Q: What does r2SCAN+rVV10 give for MeNH2 adsorbed on Si0.5Ge0.5(100)-(2×1), with one H on each dimer atom (coverage 0.82 per nm², intact) (remark: one random arrangement of the alloy)?
A: The min. nonbonded d(H···Ge), H in adsorbate, Ge in surface is 3.02 Å, the maximum adsorption-induced C–H bond length change is -0.008 Å, the maximum adsorption-induced N–H bond length change is 0.002 Å and the maximum adsorption-induced C–N bond length change is 0.001 Å.

Task: estimate the PBEsol + Boltzmann transport with electron-phonon scattering result for hexagonal WC (space group P-6m2) (remark: the same calculation in r2SCAN missed its lab check).
Answer: ρph along the a axis at 295 K 10.7 uOhm cm, c-axis phonon-limited resistivity at 295 K 10.9 uOhm cm, resistivity due to phonon scattering at T = 295 K (1/σ_avg, with σ averaged over directions) 10.8 uOhm cm and electron mean free path λ at 295 K, from the ρλ product and the phonon-limited resistivity 23.0 nm